First-principles data

* Al2O3(0001) (α phase, clean surface), C atom (in CF; bonded to F, and to O and Al of the surface) of reacted CF2 (split into CF (on Al and O) and F (on Al)), coverage 0.73 per nm²: HSE06 ΔSCF on r2SCAN+rVV10 geometries (remark: not checked against measurements; other products may be lower; less sure, as electrons probably drifted into a level that the hole pulls down) ΔBE(C 1s) vs. gas-phase CF2 (reference C bonded to 2 F) -4.25 eV
* α-cristobalite SiO2(101) surface with 4.9 single silanol groups per nm², C atom (in C3H10NOSi; bonded to 3 H and Si) of the adsorbed product of the step O-SiMe2(NMe2)* + H2O → O-SiMe(NMe2)(OH)* + CH4 (earlier: SiMe2(NMe2)2 binds at O-H and loses NMe2 as HNMe2), coverage 0.61 per nm²: PBEsol ΔSCF on r2SCAN+rVV10 geometries (remark: not checked against measurements; the product may have lower forms) carbon 1s core-level shift (CLS) vs. the C atom with 3 H and one Si as nearest neighbours in the free SiMe2(NMe2)2 molecule 0.53 eV
* clean (110) surface of RuAl, C atom (in C11H22HfN3; bonded to H and 2 C, and to Al and Ru of the surface) of reacted HfCp(NMe2)3 (split into C11H22HfN3 (on Al and Ru) and H (on Ru)), coverage 1.00 per nm²: RPBE ΔSCF on r2SCAN+rVV10 geometries (remark: not checked against measurements; other products may be lower) core-level C 1s binding-energy shift (relative to C bonded to H, 2 C and Hf in gaseous HfCp(NMe2)3, after adding the adsorbate-free surface's work function) -0.81 eV
* bare, unpassivated amorphous InGaZnO4, C atom (bonded to 2 H, C and In; one of 2 alike) of intact adsorbed InEt3, coverage 0.86 per nm²: PBEsol ΔSCF on r2SCAN+rVV10 geometries (remark: not checked against measurements; one small patch, and a learned potential made the glass; at best metastable, as a reacted form is lower) core-level C 1s binding-energy shift (relative to C bonded to 2 H, C and In in gaseous InEt3) -0.15 eV
* O(2×2)/Ru(0001) surface with hcp-site O at 1/4 ML coverage, C atom (bonded to 3 H and Al, and to Ru of the surface) of intact adsorbed AlMe3, coverage 0.99 per nm²: RPBE ΔSCF on r2SCAN+rVV10 geometries (remark: not checked against measurements; partly dissociated, with a bond stretched by over 18%; at best metastable, as a reacted form is lower) C 1s core-electron binding energy shift (ΔCEBE) relative to C attached to 3 H and Al in an isolated Al(CH3)3 molecule, once the adsorbate-free surface's work function is added -0.84 eV
* hydroxylated monoclinic HfO2(-111), with 2.3 terminal OH and 2.3 bridging OH per nm², C atom (bonded to 2 O and C) of intact adsorbed EtCOOH, coverage 0.76 per nm²: HSE06 ΔSCF on r2SCAN+rVV10 geometries (remark: not checked against measurements; at best metastable, as a reacted form is lower; less sure, as electrons probably drifted into a level that the hole pulls down) core-level C 1s binding-energy shift (relative to C bonded to 2 O and C in gaseous EtCOOH) -0.68 eV
* bare C54-TiSi2(001), C atom (in C2H6In; bonded to 3 H and In) of reacted InMe3 (split into C2H6In (on Si and Ti) and CH3 (on Si)), coverage 0.64 per nm²: PBEsol ΔSCF on r2SCAN+rVV10 geometries (remark: not checked against measurements; the thin slab distorts; the surface is metastable, as it has a lower form; other products may be lower) ΔBE(C 1s) vs. C bonded to 3 H and In in InMe3(g) (adsorbate-free surface work function added) -1.45 eV
* clean (110) surface of tungsten, C atom (in C2H5; bonded to 3 H and C, and to W of the surface) of reacted GaEt3 (split into C4H10Ga (on W) and C2H5 (on W)), coverage 0.88 per nm²: PBEsol ΔSCF on r2SCAN+rVV10 geometries (remark: not checked against measurements; other products may be lower) ΔEB(C 1s) relative to C bonded to 3 H and C in GaEt3(g), after adding the adsorbate-free surface's work function Φ -0.14 eV
* β-Si3N4(0001) (6.0 NH2/nm², 6.0 NH/nm²), C atom (in C2H10HfN3; bonded to 3 H and N; one of 2 alike) of the adsorbed product of the step N-Hf(NH2)(NMe2)2* + NH3 → N-Hf(NH2)2(NMe2)* + HNMe2 (earlier: Hf(NMe2)4 binds at N-H and loses NMe2 as HNMe2, then NH3 replaces the grafted group's NMe2 with NH2, releasing HNMe2), coverage 0.67 per nm²: r2SCAN ΔSCF on r2SCAN+rVV10 geometries (remark: not checked against measurements; the product may have lower forms) C 1s binding energy shift relative to C bonded to 3 H and one N in gas-phase TDMAH -1.85 eV, initial-state contribution to ΔCEBE(C 1s) w.r.t. C bonded to 3 H and N in an isolated Hf(NMe2)4 molecule -0.99 eV, C 1s final-state shift referenced to C bonded to 3 H and N in gaseous TDMAHf -0.86 eV
* 4H-SiC substrate with its polar faces covered by nitrided SiO2, C atom (bonded to 1 O at 1.43 Å and 3 Si at 1.88 to 1.95 Å; bonded to the added O; 0.7 Å into the 4H-SiC from the interface at the C face (000-1) of 4H-SiC) at interstitial O (charge -2; 0.6 Å into the amorphous SiO2 from the interface at the C face (000-1) of 4H-SiC) in a stack: r2SCAN ΔSCF on HSE06 geometries (remark: atoms' shifts narrowly missed their lab check; one small model of the interface; a lower structure may be missing) C 1s BE shift vs. the same atom without the defect -1.73 eV
* F-terminated Si(100)-(2×1) (one F per dimer atom), C atom (in C5H13AlO; bonded to H, O and 2 C) of reacted AlMe2(OiPr) (turned into C5H13AlFO (with F from the slab, on Si)), coverage 0.85 per nm²: r2SCAN ΔSCF on r2SCAN+rVV10 geometries (remark: not checked against measurements; other products may be lower; less sure, as electrons probably drifted into a level that the hole pulls down) C 1s binding energy shift relative to C bonded to H, O and 2 C in gas-phase AlMe2(OiPr) 0.94 eV, final-state (screening) part of the C 1s shift (relative to C bonded to H, O and 2 C in gaseous AlMe2(OiPr)) -1.45 eV
* clean (110) surface of molybdenum, C atom (in C4H9S; bonded to 2 H, C and S) of reacted BuSH (split into C4H9S (on Mo) and H (on Mo)), coverage 0.89 per nm²: r2SCAN ΔSCF on r2SCAN+rVV10 geometries (remark: not checked against measurements; other products may be lower) core-level C 1s binding-energy shift (relative to C bonded to 2 H, C and S in gaseous BuSH, after adding the adsorbate-free surface's work function) -1.83 eV, initial-state part of the C 1s shift (relative to C bonded to 2 H, C and S in gaseous BuSH, after adding the adsorbate-free surface's work function) 1.05 eV, final-state (screening) part of the C 1s shift (relative to C bonded to 2 H, C and S in gaseous BuSH, after adding the adsorbate-free surface's work function) -2.88 eV
* cubic diamond (carbon), O–Sn defect pair (O(C)–Sn(C)), charge -2, atom: C with 3 C at 1.46 to 1.53 Å and 1 Sn at 2.27 Å, 2.0 Å from the defect: HSE06 ΔSCF on r2SCAN geometries (remark: such values missed their lab check) C 1s core-level shift (CLS) referenced to the ideal bulk crystal -4.82 eV
* (2×2) phase of fcc-site O on Ir(111) at 1/4 ML coverage, C atom (in CH3; bonded to 3 H, and to Ir of the surface; one of 2 alike) of reacted InMe3 (split into CH3In (on Ir) and 2 × CH3 (on Ir)), coverage 0.98 per nm²: RPBE ΔSCF on r2SCAN+rVV10 geometries (remark: not checked against measurements; other products may be lower) ΔBE(C 1s) vs. C bonded to 3 H and In in InMe3(g) (adsorbate-free surface work function added) -0.95 eV
* clean m-ZrO2(-111), C atom (bonded to 3 H and C) of intact adsorbed EtSH, coverage 0.75 per nm²: r2SCAN ΔSCF on r2SCAN+rVV10 geometries (remark: not checked against measurements) C 1s BE shift referenced to C with 3 H and one C as bonded neighbours in ethanethiol vapour -0.74 eV, initial-state part of the C 1s shift (relative to C bonded to 3 H and C in gaseous EtSH) 0.41 eV, final-state (screening) part of the C 1s shift (relative to C bonded to 3 H and C in gaseous EtSH) -1.15 eV
* clean (100) surface of copper, C atom (bonded to 3 H and C) of intact adsorbed EtOH, coverage 0.99 per nm²: RPBE ΔSCF on r2SCAN+rVV10 geometries (remark: not checked against measurements; the hole is probably overscreened in this small cell) core-level C 1s binding-energy shift (relative to C bonded to 3 H and C in gaseous EtOH, after adding the adsorbate-free surface's work function) -1.27 eV
* bare Co(0001), C atom (in C2H5S; bonded to 3 H and C) of reacted EtSH (split into C2H5S (on Co) and H (on Co)), coverage 1.19 per nm²: r2SCAN ΔSCF on r2SCAN+rVV10 geometries (remark: not checked against measurements; other products may be lower; the hole is probably overscreened in this small cell) core-level C 1s binding-energy shift (relative to C bonded to 3 H and C in gaseous EtSH, after adding the adsorbate-free surface's work function) -1.07 eV, final-state (screening) part of the C 1s shift (relative to C bonded to 3 H and C in gaseous EtSH, after adding the adsorbate-free surface's work function) -2.11 eV
* Si0.5Ge0.5(100) with Si–OH and Ge–H on every dimer, alternating sides along the dimer row, C atom (in C2H6In; bonded to 3 H and In; one of 2 alike) of reacted InMe3 (split into C2H6In (on Ge and O) and CH3 (on Si)), coverage 0.82 per nm²: r2SCAN ΔSCF on r2SCAN+rVV10 geometries (remark: not checked against measurements; one random arrangement of the alloy; other products may be lower) C 1s core-electron binding energy shift (ΔCEBE) from C attached to 3 H and one In in gaseous Me3In -1.43 eV, initial-state part of the C 1s shift (relative to C bonded to 3 H and In in gaseous InMe3) 0.24 eV, final-state (screening) part of the C 1s shift (relative to C bonded to 3 H and In in gaseous InMe3) -1.67 eV